Computed values

The reaction Hf(SCH3)4* + 4 H* (on O) → Hf vacancy holding 4 H + Hf(SCH3)4(g) at a top Hf atom (originally bonded to 6 O) on m-HfO₂(-111), clean surface (in-plane supercell area: 1.31 nm2) was studied in ωB97M-V//r²SCAN+rVV10 (remark: not checked against measurements; a state may be metastable; the last uptake includes an O atom's return to its site), where its E_des of the etch product equals 5.33 eV.
the gas-phase reaction CH3NCO → CH3N + CO was studied in a collision-limit estimate on ωB97M(2)//PBE0-D3(BJ) with Lindemann falloff (remark: not checked against measurements; the products need a change of spin), where its log10 of the upper limit to the rate constant in s⁻¹ at 300 °C in 100 Pa of N₂ equals -12.3.